First-principles data

GGA-PBE predicts that ordered Al₀.₅In₀.₅P₀.₇₅As₀.₂₅ (Amm2) (remark: doubtful: it includes the strain energy of another functional's geometry) has an energy of mixing from In4P3As and Al4P3As in the Amm2 structure of 15.16 meV/atom.